Calculated properties

Compound & Space group & System & Method & Remark & Result \\
\hline
Co diffusion along the coincidence interface of Cu(111) with two sheets of graphene & - & supercell with 12:13 surface unit cells, rotation angle 16.1°, in-plane strains in graphene of -1.5% and -1.5% & RPBE+D4 & the same calculation in r2SCAN missed its lab check; an idealized interface; its electronic state is unsure; its dispersion energy is unsure & Q along [$\bar{1}$01] (formation + migration) 1.43 eV; Q along [1$\bar{2}$1] (formation + migration) 1.43 eV; activation energy difference relative to bulk diffusion, along the easiest direction -1.30 eV; Q$_{gb}$ − Q$_v$ + E$_{seg}$ (minimum over directions, E$_{seg}$ < 0 for segregation) -1.26 eV \\
Si(100)-(2×1):H,NH$_2$ with one of each on every dimer and all NH$_2$ along the same edge of the row & - & Ta atom (bonded to 5 Cl, and to N of the surface) of intact adsorbed TaCl5, adsorbed at a surface density of 0.85 × 10¹⁴ per cm² & r2SCAN on r2SCAN+rVV10 geometries & less sure, as electrons probably drifted into a level that the hole pulls down & Bader charge of Ta with the core hole (hole charge included) 2.18 e; increase in the adsorbate's Bader electron population with the core hole (an overestimate of the charge transfer) 0.62 \\
thermal atomic layer deposition of RuAl by sequential pulses of Ru(CO)$_5$ and AlH$_3$(N(CH$_3$)$_3$) on the Al/Ru-terminated RuAl(110) surface & - & doses: 10 Pa for 2 s then 100 Pa for 10 s, with 5 s purges & a mean-field microkinetic model on r2SCAN+rVV10//rev-vdW-DF2 (worse than guessing on published processes) & this model missed its lab check; growth from the precursor alone may be false; the model has no sink for the precursor's carbon, so any that stays limits growth; the slab's lower magnetic state isn't used; unlimited, CVD-like growth from an endless supply of gas, off the film's composition, with solid Al2O3 favoured; the co-reactant alone keeps depositing its own metal & net per-cycle Al growth at 200 °C 1.1e+07 atoms/nm²; net per-cycle Ru growth at 200 °C 3.5 atoms/nm² \\
amorphous mixed oxide of indium, gallium and zinc in the atomic proportions 1:4:1 & - & O atom (bonded to 3 Ga; 2.80 Å from the defect) at interstitial H (charge -1; as a hydroxyl; nearest metals Ga at 2.3 Å, Ga at 2.4 Å, Ga at 2.6 Å, Ga at 2.7 Å and Ga at 2.8 Å) & HSE06 on r2SCAN geometries & such values missed their lab check; a learned potential made the glass; metals trap two of the electrons, and in HSE06 such forms are almost never as stable as charge +1; includes a lasting rearrangement of the glass & ¹⁷O C_Q 3.19 MHz \\
P63mc phase of ZnO incorporating 2.6×10²¹ Ta atoms per cm³ in place of 6.25% of its Zn atoms & - & periodic charge-neutral dopants, lattice of the undoped crystal from r2SCAN, site point group 1, no spin-orbit coupling & TASK on r2SCAN geometries & not checked against measurements; the host is distorted throughout the cell; another form is close in energy, and other methods may prefer it; its carriers are neither clearly free nor bound & doping-induced shift of the lowest sublevel of the split valence band edge -0.595 eV; Bloch spectral weight of the lowest level of the split VBM 7 %; doping-induced shift of the second-lowest VBM-derived level -0.031 eV; spectral weight of the second-lowest sublevel of the split valence band edge 52 % \\
unsupported 6-cation-layer slab model of the rutile (P42/mnm) SnO$_2$ (110) surface & - & 2×1 surface cell, unpassivated, 2 N substituting O plus 1 O vacancy per 43 Å² cell, dopants in the outermost cation layer & LDA on r2SCAN+rVV10 geometries & the same calculation in r2SCAN+rVV10 missed its lab check & segregation energy E$_{seg}$ relative to the slab center (negative = favorable) -1.150 eV per N \\
interstitially incorporated H close to where an amorphous Al$_2$O$_3$ film meets a single layer of MoS$_2$ & - & 6.5 Å into the amorphous Al2O3 from interface 1, bonded to 1 O at charge +1, bonded to 2 Al at charge -1, Fermi level at the VBM of monolayer MoS2, against H2 molecules & HSE06+D3(BJ) & one site in one model; not checked against measurements & ΔH$_f$ (q = +1) -1.96 eV \\
CH$_3$Cl adsorbed on Al/Cu-terminated η2-CuAl(001) (axes b < c < a) & - & - & r2SCAN+rVV10//rev-vdW-DF2 & the same calculation in rev-vdW-DF2 missed its lab check on binding energies & adsorption Gibbs free energy ΔG$_{ads}$(T, p) at T = 200 °C and p = 10 Pa, harmonic approximation 0.58 eV; adsorption Gibbs free energy ΔG$_{ads}$(T, p) at T = 300 °C and p = 10 Pa, harmonic approximation 0.78 eV; adsorption Gibbs free energy ΔG$_{ads}$(T, p) at T = 400 °C and p = 10 Pa, harmonic approximation 0.99 eV \\
diffusion of Ge along the (11$\bar{2}$1)[1$\bar{1}$00] symmetric tilt GB in hcp Ru & - & - & DFT-r2SCAN & this method missed its lab check & segregation energy from the Ru lattice interior, most stable bulk site as reference (negative = stable segregation) -0.71 eV \\
CH$_3$OH* → CH$_2$OH* + H* step on the (101) face of Al/Cu-terminated θ-CuAl$_2$ & - & - & rev-vdW-DF2 & - & C-H bond length in the transition state (breaking bond) 1.63 Å; rigid-slab imaginary frequency at the first-order saddle point, given as a positive number 1096 cm-1; q$_{ads}$(TS), net Bader charge -0.57 e; E$_{ZPE}$(TS) − E$_{ZPE}$(IS) -0.17 eV \\
MgO (magnesia) & #225 & nitrogen atom occupying an oxygen lattice site, spin state with total moment 2 μB for defect charge +1 and 1 μB for defect charge 0 & DFT-HSE06 & the carrier changes its orbital on the way; such barriers missed their lab check, and real ones can be far lower & classical thermal barrier for hole capture from the 1D configuration-coordinate model, starting charge state 0 0.00 eV; Marcus barrier for hole capture in charge state 0 0.00 eV \\
the reaction Si3H8* → SiH3SiH2SiH2* + H* on Co/Si-terminated CoSi(100) precovered with 0.6 iPr-dad per nm² & - & 1.56 nm² cell, iPr-dad: 1,4-diisopropyl-1,4-diazabutadiene & harmonic transition-state theory on r2SCAN+rVV10//rev-vdW-DF2 & the same calculation in rev-vdW-DF2 missed its lab check on clean surfaces' barriers; the slab's lower magnetic state isn't used & log10 of the unblocked reaction probability per gas-surface encounter at 300 °C (no blocking by the layer) 0.0 \\
Si$_2$N$_2$O (disilicon dinitride oxide) & #36 & aluminum atom occupying a silicon lattice site adjacent to an aluminum atom occupying a silicon lattice site, charge 0, spin 1, about C1 symmetry, nucleus: N with 1 Si at 1.73 Å and 2 Al at 1.86 to 1.87 Å, with the most spin & DFT-HSE06 & - & ¹⁴N A-tensor eigenvalue of smallest magnitude -6.87 MHz; ¹⁴N HFC principal value A$_{ii}$ (second largest in magnitude) -7.52 MHz; A(¹⁴N) principal value (largest in magnitude) 49.7 MHz; part of the ¹⁴N hyperfine constant a$_{iso}$ due to core-electron spin polarization -18.9 MHz \\
Si$_3$H$_8$* → SiH$_3$SiH$_2$SiH$_2$* + H* step on Si-terminated NbSi$_2$(10$\bar{1}$2) at a N(CH$_3$)$_2$ precoverage of 3.9 nm⁻² & - & 1.53 nm² of surface per periodic cell & harmonic transition-state theory on optB88-vdW//rev-vdW-DF2 & the same calculation in rev-vdW-DF2 missed its lab check on clean surfaces' barriers; the layer rearranges into a higher form than its reference, and a lower one may exist; an adsorbate has partly split; an adsorbed state may be short-lived; the surface itself rearranges & log10 of the reverse rate coefficient in s⁻¹ per surface site at 300 °C, for unit coverages of the reacting species 5.9 \\
an O vacancy near the interface of amorphous Al2O3 on monolayer WSe2 & - & 1.7 Å into the amorphous Al2O3 from interface 1, at a site bonded to 3 Al & HISS & one site in one model; one charge is only metastable; the same calculation in HSE06 missed its lab check & E(+1/0) − E$_v$, 1L-WSe$_2$ -0.06 eV \\
HF-induced Si–Si bond scission in the silicon model cluster Si(SiH$_3$)(OH)$_2$–SiH$_3$ in the aqueous phase & - & 2 extra explicit H2O, [etchant] = 1 M, associative pathway & DLPNO-CCSD(T)/CBS//B3LYP-D4 plus ωB97M-V/SMD solvation & this method missed its lab check & overall free-energy barrier ΔG‡ (25 °C, largest climb from the reactants or any earlier minimum) 92.5 kJ mol⁻¹; log10 of the Eyring rate constant per bond (s⁻¹) at 25 °C and 1 M etchant -3.4 \\
pristine Mo(110) & - & band of the antisymmetric N-H stretch of NH2 bonded to Mo and N (one mode per cell) at the reacting site after the step N2H4 → NHNH2* + H* (N2H4 dissociates at a bond to H), cell covering 1.1 square nanometres & r2SCAN+rVV10 & not checked against measurements; the product may have lower forms & I$_{IR}$ per cell (E ⊥ surface) 0.0 km/mol \\
ZrC (zirconium monocarbide) & #225 & tin diffusion via vacancies, Zr sublattice, paired with V_Zr, rich limits at the elemental references or the onset of spontaneous vacancy formation, other compounds not considered & PBEsol on r2SCAN geometries & the same calculation in r2SCAN missed its lab check; a lower path may be missing; diffusion in real samples may be far faster & E$_a$ for diffusion, equilibrium c$_v$, Zr-rich 10.56 eV; E$_a$ for diffusion, equilibrium c$_v$, C-rich 9.59 eV \\
gas-phase ion-pair formation e⁻ + Si(CH2SiMe3)F3 → SiF3⁻ + CH2SiMe3⁺ (rearranged) + e⁻ & - & - & CCSD(T)//ωB97X-D3(BJ) & not checked against measurements & thermochemical threshold at 0 K 8.57 eV \\
surface reaction Al(N(CH$_3$)$_2$)(ad) + H(ad) → Al(ad) + HN(CH$_3$)$_2$(ad) on Al-terminated NiAl (100) & - & - & rev-vdW-DF2 & the saddle is only one stage's, and another may be higher; DFT didn't follow the whole path & Al-N bond length in the transition state (breaking bond) 1.91 Å; length of the forming N-H bond in the transition state 1.51 Å; rigid-slab imaginary frequency at the first-order saddle point, given as a positive number 1147 cm-1; q$_{ads}$(TS), net Bader charge -0.42 e; E$_{ZPE}$(TS) − E$_{ZPE}$(IS) -0.06 eV \\
Y adatom on Ir(100) & - & - & r2SCAN+rVV10 & - & minimum adatom–Ir distance in the ground-state adsorption geometry 2.79 Å; z$_{ad}$ − z$_{top}$(clean) at the lowest-energy site 2.04 Å; net Bader charge at the lowest-energy adsorption site 1.65 e; abs(m$_s$) of the adatom from Hirshfeld partitioning, lowest-energy adsorption site 0.00 μB \\
SrTiO$_3$-based perovskite alloy with 2 Bi on the Sr sublattice and 2 Sc on the Ti sublattice per 8 formula units & - & monoclinic Cc, single special quasirandom structure at zero stress, pseudocubic axes a ≤ b ≤ c & DFT (LDA) & not checked against measurements & unit cell parameter a 3.866 Å; lattice constant b 3.917 Å; unit-cell edge length c 3.917 Å; V$_{cell}$/Z 59.31 Å3; mean metal–anion–metal bridging angle between octahedra 161.8 deg; maximum deviation of the cell angles from 90° 0.2 deg \\
subsurface interstitial F under the Pd(111) surface & - & the most weakly bound atom of an adsorbed layer of 10.1 F atoms/nm² (6 per cell), with the others left on the surface, most stable site up to 2.15 Å deep & rev-vdW-DF2 & this method missed its lab check on pure metals; a host atom moved far off its site; metastable, as a structure with a displaced host atom lies lower; reference state: metastable, as a structure with a displaced host atom lies lower & energy difference ΔE with respect to F at the surface adsorption site 0.48 eV \\
polar orthorhombic (Pca21) ZrO2 with Ga on 6.25% of the cation sites and compensating vacancies on 1.56% of the O sites & - & (001) film at +1% biaxial strain, one quasi-random Zr30Ga2O63 cell, uniform polarization reversal with the polar and spacer layers swapping roles & r2SCAN+rVV10 & not checked against measurements & switching barrier E$_b$ 20.4 meV per formula unit; energy of the switched state referenced to the as-built state, dopants staying on the same sites 16.5 meV per formula unit; ½ΔP on switching, c-axis component 38.3 μC/cm2 \\